DFT results

K₃Na₂AuO₂Te (space group P4̄m2, no. 115), -1% biaxial strain in the (001) plane by DFT-PBEsol -> hole mass (harmonic mean over directions) 1.343 m_e, energy relative to the unstrained cell 1.072 meV/atom, mean in-plane stress, positive in tension -0.572 GPa
Pd3Se4 (space group C2/m), -1% uniaxial strain along [100] by DFT (r2SCAN) -> volume 19.6 Å³/atom
La₂InTe (space group Cmcm, no. 63) by DFT-PBEsol -> volume 32.3 Å³/atom
Ru₂Ni₆Si₃Ge (space group Pm, no. 6), -0.5% biaxial strain in the (100) plane by DFT (r2SCAN) -> volume 11.6 Å³/atom